formula	symmetry	system	theory	remark	ΔE_sub [eV]
CuPt-ordered In2PAs	-	Sn_In (next to 3 As and 1 P), substituted fraction x = 1/14	GGA-PBE	doubtful	0.49
tetragonal NaAgSc2Te2Se2	P4/mmm	Ni_Ag, substituted fraction x = 1/4	PET-OMat-S (machine-learned potential)	-	0.17
orthorhombic WMo3Se8	Pmm2	Bi_Mo (site 2 of 3), substituted fraction x = 1/6	PBE+D3(BJ)	-	5.21
LiMg7	P-6m2	Zn substituting for Mg (site 1 of 4), 1 in 28	GGA-PBEsol	-	0.03
trigonal LaYO3	P3m1	Cd_Y, substituted fraction x = 1/6	GGA-PBEsol	-	8.17
face-centered cubic Ni	-	Cd_Ni, substituted fraction x = 1/27	MACE-MPA-0 (machine-learned potential)	-	0.96
trigonal SnGe2SeTe2	P3m1	Cl_Se, substituted fraction x = 1/4	GGA-PBE	-	0.28
monoclinic W3MoSe7Te	Cm	Ta_W (site 1 of 3), substituted fraction x = 1/6	rVV10	-	-0.60